PBEsol run on α-cristobalite SiO₂(101) slab bearing 4.9 NH₂ per square nanometer of surface, band of the symmetric N-H stretch of weakly hydrogen-bonded NH2 bonded to Si (the lower in wavenumber of 2 such; one mode per cell) at the reacting site before the step N-H* + Hf(NEtMe)4 → N-Hf(NEtMe)3* + HNEtMe, cell area 1.6 nm² (remark: not checked against measurements; one of several forms of this termination) finished: infrared intensity (per cell, field normal to the surface) = 3.4 km/mol
LAK + Boltzmann transport with a constant relaxation time run on B₆CaNi₁₂ (R3̄m), r2SCAN-relaxed structure (remark: the same calculation in r2SCAN missed its lab check on Hall coefficients for a constant mean free path) finished: ordinary weak-field Hall coefficient at 295 K (negative if electron-like) (field along a) = -0.791 ×10⁻¹⁰ m³/C, ordinary weak-field Hall coefficient at 295 K (negative if electron-like) (field along c) = 0.314 ×10⁻¹⁰ m³/C, ordinary weak-field Hall coefficient at 295 K (negative if electron-like) (averaged over directions) = -0.423 ×10⁻¹⁰ m³/C
r2SCAN run on 4H-carborundum, oxygen interstitial, 4H polytype, charge -2, atom: C with 4 Si at 1.82 to 1.95 Å and 1 O at 2.31 Å, 2.3 Å from the defect finished: Bader charge of C (ground state) = -2.71 e, change in the Bader charge of C (from the perfect crystal) = 0.02 e
r2SCAN+rVV10 run on SiH₂Cl₂/NiSi(010) adsorption system, bare substrate, Pnma axes with b < a and b < c, coverage 0.89 per nm², reacted: split into SiH2Cl (on Ni and Si) and Cl (on Si), 1 Si-Cl bond opened (remark: not checked against measurements; the thin slab distorts; the surface is metastable, as it has a lower form; other products may be lower) finished: reactive adsorption energy from the gas (negative if exothermic) = -1.96 eV
harmonic transition-state theory on rev-vdW-DF2 run on reaction Ir(MeCp)(chd)* → Ir(cyclo[CH2CHCHCHCHCH])(MeCp)* + H* on Ir(111), chd: 1,3-cyclohexadiene (remark: this method missed its lab check on barriers) finished: log10 of the forward rate constant in s⁻¹ (200 °C) = 8.9, log10 of the forward rate constant in s⁻¹ (300 °C) = 9.8, log10 of the forward rate constant in s⁻¹ (400 °C) = 10.4, log10 of the backward rate constant in s⁻¹ (300 °C, per site at unit coverages) = -14.4, log10 of the reaction probability per collision from the gas (300 °C) = 0.0
r2SCAN+rVV10//rev-vdW-DF2 run on CH adsorbed on Ru(10-11) (remark: the same calculation in rev-vdW-DF2 missed its lab check) finished: formation energy (against CH4(g) and H2(g)) = -0.06 eV
PBEsol run on perovskite-phase KTaO₃, (001)-oriented film under -2% biaxial strain, space group P4mm (remark: not checked against measurements) finished: strain energy relative to the stress-free cell = 76.1 meV per formula unit, mean in-plane stress (positive if tensile) = -9.3 GPa
B2GP-PLYP-D3(BJ)//ωB97X-D3(BJ) run on gas-phase dissociative ionization e⁻ + SiMe(OEt)2 → Si(OEt)2⁺ + CH3 + 2 e⁻ (remark: not checked against measurements) finished: thermochemical threshold energy at 0 K = 9.90 eV
r2SCAN run on ZnO (P63mc) at a doping level of 2.6×10²¹ cm⁻³ (6.25% substitution of Zn by Al), neutral dopants on a regular lattice, r2SCAN cell of the dopant-free crystal, SOC off (remark: the same calculation in HSE06 missed its lab check) finished: Fermi level above the valence band edge = 2.888 eV, rise of the absorption edge = 1.886 eV, optical effective mass of the electrons = 0.592 m_e, unscreened plasma energy = 2.48 eV
scalar-relativistic ωB97M-V run on an isolated pair of neutral Sr and Hg atoms, lowest electronic state found, classical scattering by the repulsive part of the potential, by centre-of-mass energy (remark: not checked against measurements) finished: momentum-transfer cross section (at 100 eV) = 5.44 Å², momentum-transfer cross section (at 300 eV) = 3.46 Å², momentum-transfer cross section (at 1000 eV) = 1.99 Å², momentum-transfer cross section (at 3000 eV) = 1.09 Å²
LDA run on polar orthorhombic (Pca21) ZrO₂ with Sc on 6.25% of the cation sites and compensating vacancies on 1.56% of the O sites, fully relaxed, one Zr₃₀Sc₂O₆₃ SQS, uniform switching through the tetragonal P4_2/nmc structure (remark: the same calculation in r2SCAN+rVV10 missed its lab check; real films switch at far lower fields) finished: intrinsic coercive field from the path's steepest slope (forward) = 8.2 MV/cm, intrinsic coercive field from the path's steepest slope (backward) = 8.1 MV/cm
ωB97M-V//ωB97X-D3(BJ) run on gaseous ClO⁺, triplet, cation of: chlorine monoxide (remark: the singlet is spin-contaminated, so the true gap is probably about twice this) finished: electronic energy of the singlet relative to the triplet = 0.47 eV